First-principles data

Calculations on the reaction HBpin → C6H12BO2* + H* (by C-H scission; HBpin = pinacolborane) on bare Mo(110) slab (supercell area 1.12 nm², p_gas = 10 Pa) with transition-state theory on rev-vdW-DF2//r2SCAN+rVV10 (remark: this method missed its lab check on sticking probabilities; with estimated vibrations) yield a log10 of the rate constant from the adsorbed state in s⁻¹ at 250 °C of 7.8.
With r2SCAN, we obtain for C on O's site next to Si on Zr's site in monoclinic ZrO2 (P21/c) (charge +4, at a 3-fold site of O, C1 symmetry, local vibrational mode: the 2nd highest of 3, mainly a stretch of O-C) a mode kinetic energy fraction on the defect C of 0.67 and a fraction of the mode's kinetic energy on one O atom 1.30 Å from the defect C atom of 0.31.
Calculations on an MFM capacitor at V = 0 (film: Pca21 Hf₀.₅Zr₀.₅O₂ (001), both electrodes: W (110)) (8 cation planes thick, ordered alloy, bcc W strained to fit the film, abrupt single-domain model, polarization counted from cubic fluorite, with Ti in place of all the outermost cations at its top interface, at the top electrode) with PBEsol on r2SCAN+rVV10 geometries (remark: the same calculation in r2SCAN+rVV10 missed its lab check; includes any change in the interface's bonding) yield a change in electron Schottky barrier height on polarization reversal (P away from minus toward the electrode) of -0.13 eV.
With r2SCAN-D4//ωB97X-D3(BJ), we obtain for the gas-phase protolysis Ir(EtCp)(cod) + HI → Ir(cod)I + EtCpH (EtCpH: 1-ethylcyclopentadiene, cod: 1,5-cyclooctadiene) (remark: the same calculation in ωB97M-V missed its lab check on transition metals' reaction enthalpies) an enthalpy change from reactants to products at 298 K of 69.0 kJ mol⁻¹.